DFT results

InGaTe₂ (Pm), ultrathin sheet, 1 layer by PBE+D3(BJ) => CBM depth below vacuum 3.88 eV
indium nitride, (110)-oriented film, about 11 Å thick, with Ga for the outermost In by HSE06@PBE => CBM depth below vacuum 5.35 eV